{"compound": "MgZr₃", "space_group": "Pmmn, #59", "method": "hybrid DFT (HSE06)", "density of states within about 0.4 eV of the Fermi level [states/eV per atom]": 0.782}
{"compound": "ThAsS", "space_group": "P4/nmm", "system": "(101) surface, 14.3 Å film", "method": "SG4", "density of states within about 0.2 eV of the Fermi level [states/eV per atom]": 0.372}
{"compound": "Ca2ScSbO6", "space_group": "P21/c", "system": "Sn substituting for Sb, 1 in 4", "method": "hybrid DFT (HSE06)", "remark": "doubtful: it includes the strain energy of another functional's geometry", "substitution energy [eV]": 2.8}
{"compound": "Ta2CoSi2", "space_group": "Immm", "method": "DFT (PBEsol)", "remark": "doubtful: it relaxed to a cell whose proportions differ from the given one's by over 8%", "bulk modulus [GPa]": 238}
{"compound": "Fe₃PtPd₂", "space_group": "Pmmm, #47", "system": "(110) face, film 6.5 angstroms in thickness", "method": "BEEF-vdW", "remark": "doubtful: it includes the strain energy of another functional's geometry", "surface energy [J/m2]": 1.7}
{"compound": "Ti₃MoC₃N", "space_group": "R3m, #160", "system": "B replacing C (B(C)) (site 1 of 3), 1 in every 12 substituted", "method": "hybrid DFT (HSE06)", "density of states within about 0.4 eV of the Fermi level [states/eV per atom]": 0.277}
{"compound": "CrBO₄", "space_group": "I4̄, #82", "method": "SevenNet-l3i5 (machine-learned potential)", "lowest optical phonon at the zone centre (negative if imaginary) [cm⁻¹]": 143.7}
{"compound": "CoPd₃", "space_group": "R3̄m, #166", "system": "(112̄0) face, film 6.7 angstroms in thickness", "method": "DFT (PBEsol)", "work function [eV]": 4.6}